Calculated properties

triclinic PbSb2F12 (P-1, No. 2) by r2SCAN+rVV10 -> magnetic moment 0.00 μB per atom